{"formula": "AuNiO2", "sg": "P-4m2", "xc": "r2SCAN", "N(E) within ~0.4 eV of EF [states/eV per atom]": 0.551}
{"formula": "Ni3Al4", "sg": "C2/m", "xc": "PBEsol", "V/N [A^3/atom]": 14}
{"formula": "rutile-type RhO2", "case": "neutral boron interstitial (B_i), 24-site supercell, μ_O at the O-rich limit", "xc": "SevenNet-0 (machine-learned potential)", "formation energy E_f [eV]": -3.7}
{"formula": "ordered PtSi0.5Ge0.5", "sg": "Pmc21", "xc": "PBE", "ΔHf [eV/atom]": -0.5}
{"formula": "AlGaPSb", "sg": "R3m", "case": "arsenic substitutional on phosphorus (As_P), 1 out of 7", "xc": "PBEsol", "cell length a [Å]": 4.114, "unit-cell edge length c [Å]": 20.25, "average distance from the dopant site to its 4 nearest neighbors [Å]": 2.520, "relative change in volume per atom [%]": 0.825}
{"formula": "GeCSn14", "sg": "F-43m", "xc": "r2SCAN", "V/N [A^3/atom]": 32}
{"formula": "GaFe3", "case": "(111) film, thickness ≈ 8 Å", "xc": "RPBE", "total magnetic moment per atom [Bohr magnetons per atom]": 1.8}
{"formula": "MnRbSb", "sg": "P4/nmm", "case": "zinc substitutional on manganese (Zn_Mn), -1.5% biaxial strain in the (001) plane (indexed on the ordered cell), 1 in 8", "xc": "BLYP", "remark": "doubtful: it includes the strain energy of another functional's geometry", "energy of substitution [eV]": -0.1}
{"formula": "dhcp Pd", "sg": "P63/mmc", "case": "neutral C interstitial, 36-atom cell, from the pure elements", "xc": "r2SCAN", "formation energy E_f [eV]": 0.3}
{"formula": "NiCoSi4", "sg": "P4/mmm", "case": "(101)-oriented surface, film thickness 9.2 Å", "xc": "PBE+rVV10L", "N(E) within ~0.2 eV of EF [states/eV per atom]": 0.223}
{"formula": "Mg2B2O5", "sg": "P-1", "case": "nitrogen substitutional on oxygen (N_O) (site 1 of 5), 10% N doping", "xc": "PBE0@PBE", "calculated energy of the lowest unoccupied state relative to the highest occupied state [eV]": 3.298, "net spin magnetization integrated over the cell [Bohr magnetons]": 1, "maximum spin magnetic moment on a single atom [Bohr magnetons]": 0.301}
{"formula": "ordered Sn1.5Si1.5N4", "sg": "Pm", "xc": "HSE06@PBE", "calculated band gap [eV]": 2.8}